When substitutional Ge on the Cu site at the coincidence-site-lattice interface between Al-terminated θ-CuAl<sub>2</sub>(001) and bilayer graphene (most favourable site, one solute atom every 1.08 nm², surface cells coinciding 3:20, rotation angle 15°, graphene strained 3.5%/-0.4%) is calculated with r²SCAN+rVV10 (remark: an idealized interface, with no sites tried inside the graphene), the minimum Ge-Al distance from the solute is 2.60 Å, the minimum Ge-Cu distance from the solute is 2.66 Å and the volume of the Voronoi polyhedron around the Ge solute is 17.6 Å³.